Calculated properties

DFT-r2SCAN predicts that dipalladium silicide [Pnma, orthorhombic] has an absorptive part of the interband relative permittivity at 3 eV of 14 and an absorptive part of the interband relative permittivity at 5 eV of 7.2.
DFT-r2SCAN gives F3O2Rb2V [Pnma, orthorhombic] a heat of formation of -2.91 eV atom⁻¹.
DFT-r2SCAN predicts that RbRa2BiO5 [Immm] has a mean Bader effective charge Q_B of Rb of 0.85 e, a mean Bader effective charge Q_B of Ra of 1.58 e, a mean Bader effective charge Q_B of Bi of 2.50 e and a mean Bader effective charge Q_B of O of -1.30 e.
DFT-r2SCAN gives Rh3SiZr2 [R-3m, rhombohedral] a heat of formation of -0.94 eV atom⁻¹.
DFT-r2SCAN gives BaIn4Sr2 [Immm, orthorhombic] a Sr quadrupolar coupling magnitude of 14.9 MHz and a position of the highest-frequency peak in the strontium NQR spectrum of 2.42 MHz.
DFT-r2SCAN gives BaCaIn2Sn2 [P-3m1, trigonal] an elastic constant C11 of 85.3 GPa, an elastic constant C12 of 25.1 GPa, an elastic constant C13 of 21.4 GPa, an elastic constant C33 of 44.6 GPa, an elastic constant C44 of 24.2 GPa and an elastic constant C14 of -8.5 GPa.
DFT-r2SCAN gives AlRuTi6 [C2/m, monoclinic] an absorptive part of the interband relative permittivity at 0.5 eV of 72, an absorptive part of the interband relative permittivity at 0.75 eV of 58, an absorptive part of the interband relative permittivity at 1 eV of 42, an absorptive part of the interband relative permittivity at 1.25 eV of 32, an absorptive part of the interband relative permittivity at 1.5 eV of 29 and an absorptive part of the interband relative permittivity at 2 eV of 26.
DFT-r2SCAN gives Cu3La3Zn8 [Immm, orthorhombic] a real part of the dielectric function at 633 nm of -9.2 and an imaginary relative permittivity (2nk) at 633 nm of 20.
DFT-HSE06 gives Na2U3S8 [C2/m] a computed minimum direct band gap of 0.35 eV.
r2SCAN+U+rVV10 gives ordered NiI1.5Cl0.5 [C2/m, monoclinic] an atomic volume of 28.5 Å³/atom.
DFT-r2SCAN predicts that Co3TaTi2 [P4/mmm, tetragonal] has an absorptive part of the interband relative permittivity at 0.5 eV of 49, an absorptive part of the interband relative permittivity at 0.75 eV of 30, an absorptive part of the interband relative permittivity at 1 eV of 20, an absorptive part of the interband relative permittivity at 1.25 eV of 16, an absorptive part of the interband relative permittivity at 1.5 eV of 16 and an absorptive part of the interband relative permittivity at 2 eV of 19.
DFT-r2SCAN gives K2Zn3S4 [Ibam] a splitting of the top two valence bands of 0.00 eV.
r2SCAN+rVV10 shifted to the HSE06 gap predicts that roubaultite (Cu2U3O8(CO3)2(OH)2·4H2O) has a refractive index in the long-wavelength limit of 1.79, an ε_inf of 3.19, a n(589 nm) of 1.82, a long-wavelength Δn of 0.078, a 589 nm birefringence of 0.081 and a ν_d of 30.
r2SCAN+rVV10 predicts that K3PuSe6Th2 [C2/m, monoclinic] has an atomic volume of 30.1 Å³/atom.
DFT-r2SCAN predicts that BaS3SrZn [Pnma, orthorhombic] has a non-SOC r2SCAN band gap of 2.58 eV.
r2SCAN with spin–orbit coupling predicts that Cl2I3Na2Rb3 [I4/mmm, tetragonal] has a valence-band spin-splitting energy of 0.00 meV, a valence-band spin-splitting coefficient α of 0.00 eV Å, a conduction-band spin splitting of 0.00 meV and a conduction band spin splitting parameter α_c of 0.00 eV Å.
DFT-r2SCAN predicts that As4AuNi [P2_1/c, monoclinic] has a compression modulus of 113 GPa.
DFT-r2SCAN predicts that Ag2AlZn4 [R-3m, rhombohedral] has a 400–700 nm absorption cross section per volume of a sphere in water in the small-particle limit of 6.1 μm²/μm³ and a 700–1350 nm absorption cross section per volume of a sphere in water in the small-particle limit of 1.1 μm²/μm³.
r2SCAN+rVV10 shifted to the HSE06 gap gives AcBi2Cs3Se6 [C2/m, monoclinic] a RI (λ = 589 nm, ⊥ ab plane) of 2.78, an index of refraction for b-polarized light (589 nm) of 3.03 and a refractive index for 589 nm light polarised parallel to the a-axis of 3.03.
DFT-r2SCAN gives BaF12Nb2 [P1, triclinic] a rate of change of the band gap with pressure of -31.5 meV/GPa, a computed volumetric deformation potential of the energy gap of 0.55 eV, a computed hydrostatic deformation potential of the lowest direct gap (dE/d ln V) of 0.55 eV and a bulk modulus under hydrostatic loading of 17.3 GPa.
r2SCAN+rVV10 predicts that CmBr3·6H2O [P2/c, monoclinic] has an E_above_hull of 0.0 meV atom⁻¹, an atomization energy per atom of 3.73 eV atom⁻¹, a D_calc of 3.68 g/cm^3, a total magnetic moment of 7 μB per formula unit and a ΔH_f (incl. SOC) of -1.285 eV atom⁻¹.
DFT-r2SCAN predicts that Ag2BaIn2La2 [R-3m, rhombohedral] has a heat of formation of -0.41 eV atom⁻¹.
DFT-r2SCAN gives the 237Np Mössbauer effect in K2Na2NpO4 [C2/m, monoclinic] a Np isomer shift δ (vs. NpAl2) of -6 mm/s.
DFT-r2SCAN predicts that PdPt9Ru2 [P4/mmm, tetragonal] has a heat of formation of 0.01 eV atom⁻¹.
DFT-r2SCAN predicts that TiTaCrRh [P4mm] has an electric field gradient V_zz at Ti of -0.57 ×10²¹ V/m², a Ti quadrupolar asymmetry parameter η_Q of 0.00, a Ti quadrupolar coupling magnitude of 3.38 MHz, a position of the highest-frequency peak in the titanium NQR spectrum of 0.724 MHz, an electric field gradient V_zz at Ta of 2.38 ×10²¹ V/m² and a Ta quadrupolar asymmetry parameter η_Q of 0.00.
DFT-r2SCAN gives Cr2Ga3Mn4N3 [C2/c, monoclinic] an intraband plasma frequency of 1.92 eV, an RMS Fermi velocity of 2.32 ×10⁵ m/s, an electrical resistivity times electron MFP of 34.2 ×10⁻¹⁶ Ω m², a minimum unscreened plasma frequency of 1.44 eV, a highest plasma frequency ω_p in any direction of 2.23 eV and a product of resistivity and electron mean free path along the most favourable axis of 26.8 ×10⁻¹⁶ Ω m².
DFT-r2SCAN gives FeMnNbTi [P4mm, tetragonal] a Nb quadrupolar coupling magnitude of 6.40 MHz, a position of the highest-frequency peak in the niobium NQR spectrum of 1.07 MHz, an electric field gradient V_zz at Mn of 0.79 ×10²¹ V/m², a Mn quadrupolar asymmetry parameter η_Q of 0.00, a Mn quadrupolar coupling magnitude of 6.28 MHz and a position of the highest-frequency peak in the manganese NQR spectrum of 1.88 MHz.
DFT-r2SCAN predicts that O7PtRb4Si2 [P-1, triclinic] has an n-type DOS effective mass of 5.1 mₑ, a 300 K effective density of conduction-band states N_C of 2.9e+20 per cm³, a CB1–CB2 separation of 0.25 eV, an effective mass of holes of 12 mₑ, a valence band DOS mass of 13 mₑ and a hole effective density of states (Nv) at 300 K of 1.2e+21 per cm³.
r2SCAN+U gives Mg2MnO4 [P4_122, tetragonal] a 3d-projected electron count per Mn site in the occupied bands of 4.8, a centre of gravity of the occupied Mn 3d states with respect to the top of the valence band of -3.51 eV, a 2p-projected electron count per O site in the occupied bands of 5.2 and a centre of gravity of the occupied O 2p states with respect to the top of the valence band of -2.19 eV.
r2SCAN+rVV10 gives Ba7In2N2Sb [Cmmm, orthorhombic] a site-projected magnetic moment of In of 0.10 μ_B.
DFT-r2SCAN predicts that Co3FeZn2 [Cmmm, orthorhombic] has a resistivity–mean free path product along the worst axis of 29.8 ×10⁻¹⁶ Ω m².
DFT-r2SCAN gives ZrV8W3 [P3m1] an intraband plasma frequency of 3.02 eV, an RMS Fermi velocity of 3.12 ×10⁵ m/s, an electrical resistivity times electron MFP of 17.4 ×10⁻¹⁶ Ω m², a minimum unscreened plasma frequency of 2.06 eV, a highest plasma frequency ω_p in any direction of 3.40 eV and a product of resistivity and electron mean free path along the most favourable axis of 14.0 ×10⁻¹⁶ Ω m².